DFT results

| formula | space group | theory | calculated band gap on the k-point mesh, which may exceed the true gap (0 if below 0.1 eV) [eV] |
|---|---|---|---|
| Eu₄Zn₃Si₅ | #187 | PBE+U | 0.00 |